Calculated properties

[r2SCAN meta-GGA] Pt-Cu-Al compound Pt2Cu2Al in R-3m, rhombohedral: average DOS within approximately ±0.2 eV of the Fermi level = 0.548 states/eV per atom, Hill-averaged shear modulus GH = 65.52 GPa, VRH Young's modulus = 176.3 GPa, single-crystal elastic constant C11 = 307.9 GPa, single-crystal elastic constant C12 = 152.4 GPa, single-crystal elastic constant C13 = 120.3 GPa
[r²SCAN+D3(BJ)-ATM] Ag-Au-Al compound Ag4Au4Al in Cm, monoclinic: average DOS within approximately ±0.2 eV of the Fermi level = 0.276 states/eV per atom
[r²SCAN+D3(BJ)] SrBi2O4 (strontium bismuth oxide) in C2/m, monoclinic, -3% biaxial strain in the (100) plane: cell volume per atom = 17.2 Å³/atom
[optPBE-vdW] ZrPt3Ge4 (zirconium platinum germanide) in Pm, monoclinic, on the lattice of ZrNi3Ge4: average DOS within approximately ±0.2 eV of the Fermi level = 0.391 states/eV per atom